Calculated properties

According to r2SCAN meta-GGA, an In atom (bonded to 6 O at 2.07 to 2.35 Å) in melt-quenched amorphous InGaZnO4 (quench rate 270 K/ps) (quenched sample no. 6, free of defects) (remark: such values missed their lab check, which had only other elements; a learned potential made the glass) has a ¹¹⁵In quadrupolar coupling constant C_Q of 275 MHz and a η_Q of 0.53.